{"formula": "Ba4P2O", "sg": "Cmce", "xc": "the Bethe-Salpeter equation for an X-ray absorption spectrum (on r2SCAN's bands)", "cross-section at the first peak of the P K edge by the Bethe-Salpeter equation [Mb]": 0.25}
{"formula": "K2Na3SiP3", "sg": "Pnma", "xc": "the Bethe-Salpeter equation for an X-ray absorption spectrum (on r2SCAN's bands)", "remark": "at one of P's 3 sites", "cross-section at the first peak of the P K edge by the Bethe-Salpeter equation [Mb]": 0.16}
{"formula": "CsP3O8", "sg": "P-3", "xc": "the Bethe-Salpeter equation for an X-ray absorption spectrum (on r2SCAN's bands)", "remark": "at one of P's 2 sites", "cross-section at the first peak of the P K edge by the Bethe-Salpeter equation [Mb]": 0.70}
{"formula": "CuAu-ordered In0.5Ga0.5P", "xc": "the Bethe-Salpeter equation for an X-ray absorption spectrum (on r2SCAN's bands)", "cross-section at the first peak of the P K edge by the Bethe-Salpeter equation [Mb]": 0.34}
{"formula": "lithium calcium zinc phosphide Li2Ca3Zn2P4", "sg": "P-3m1", "xc": "the Bethe-Salpeter equation for an X-ray absorption spectrum (on r2SCAN's bands)", "remark": "at one of P's 2 sites", "cross-section at the first peak of the P K edge by the Bethe-Salpeter equation [Mb]": 0.23}
{"formula": "magnesium beryllium tin phosphide MgBeSn2P4", "sg": "I-4", "xc": "the Bethe-Salpeter equation for an X-ray absorption spectrum (on r2SCAN's bands)", "cross-section at the first peak of the P K edge by the Bethe-Salpeter equation [Mb]": 0.29}